DFT results

crystal & symmetry & case & theory & remark & result \\
\hline
TiSn$_{3}$S$_{6}$Te$_{2}$ & No. 156 & - & r2SCAN+D3(BJ) & - & DOS near E$_{F}$ (about ±0.4 eV) 0.256 states/eV per atom \\
Y$_{5}$PtS$_{4}$ & No. 139 & neutral antisite Pt on the Y sublattice (next to 6 S), 30 atoms/cell & BEEF-vdW & - & DOS near E$_{F}$ (about ±0.4 eV) 0.469 states/eV per atom \\
D022 TaAl3 & I4/mmm & Ir substituting for Ta, 1 in 9 & r²SCAN & - & DOS near E$_{F}$ (about ±0.4 eV) 0.205 states/eV per atom \\
Sc$_{6}$Si$_{2}$Te$_{3}$Se & No. 2 & neutral antisite Se on the Te sublattice (site 1 of 2), 36 atoms/cell & r2SCAN+SOC & - & DOS near E$_{F}$ (about ±0.4 eV) 0.366 states/eV per atom \\
TiV$_{2}$Si$_{6}$ & No. 21 & neutral vacant Si site (next to 5 Si, 1 Ti and 4 V), 36 atoms/cell & r²SCAN & - & DOS near E$_{F}$ (about ±0.4 eV) 0.430 states/eV per atom \\
Ta$_{5}$NbW$_{6}$ & No. 71 & neutral vacant Ta site (site 1 of 3), 24 atoms/cell & r²SCAN & - & DOS near E$_{F}$ (about ±0.4 eV) 0.800 states/eV per atom \\
Pd$_{6}$AuAg & No. 123 & Ni incorporated on the Pd sublattice (next to 4 Ag and 8 Pd), sublattice concentration 1/24 & GGA-PBEsol & - & DOS near E$_{F}$ (about ±0.4 eV) 1.187 states/eV per atom; spin polarization around the Fermi energy -8.18 %; highest spin magnetic moment among all atomic sites 0.836 μ_B \\
Cm$_{3}$CdO$_{4}$ & No. 166 & - & PBEsol+U & doubtful & DOS near E$_{F}$ (about ±0.4 eV) 0.312 states/eV per atom \\
BaPt$_{2}$Ga$_{2}$ & No. 139 & Sr incorporated on the Ba sublattice, sublattice concentration 1/5 & GGA-PBEsol & - & DOS near E$_{F}$ (about ±0.4 eV) 0.530 states/eV per atom \\
δ-TiN & - & - & HISS & - & DOS near E$_{F}$ (about ±0.4 eV) 0.301 states/eV per atom \\
Pd$_{6}$Cu$_{2}$Ge & No. 189 & - & HISS & - & DOS near E$_{F}$ (about ±0.4 eV) 0.273 states/eV per atom \\
TaPt2SSe5 & P3m1 & neutral Se vacancy (site 5 of 5), 36-atom cell & r2SCAN+D3(BJ) & - & DOS near E$_{F}$ (about ±0.4 eV) 0.305 states/eV per atom \\
NbMoSi$_{2}$C$_{4}$ & No. 156 & Al incorporated on the Mo sublattice, sublattice concentration 1/4 & HSE & - & DOS near E$_{F}$ (about ±0.4 eV) 0.285 states/eV per atom \\
Fe7Co5Pd2 & P4/mmm & - & GGA-PBEsol & - & DOS near E$_{F}$ (about ±0.4 eV) 0.833 states/eV per atom; spin polarization around the Fermi energy -60.59 %; VRH shear modulus G 89.07 GPa; VRH Young's modulus 233.8 GPa; elastic tensor component C$_{11}$ 299.1 GPa; elastic tensor component C$_{12}$ 133.4 GPa \\
Pd$_{2}$Al & No. 62 & Ga incorporated on the Pd sublattice (site 2 of 2), sublattice concentration 1/16 & vdW-DF2 & - & DOS near E$_{F}$ (about ±0.4 eV) 0.274 states/eV per atom \\
K$_{2}$Na$_{2}$CuPdS$_{4}$ & No. 8 & - & AM05 & - & DOS near E$_{F}$ (about ±0.4 eV) 0.218 states/eV per atom \\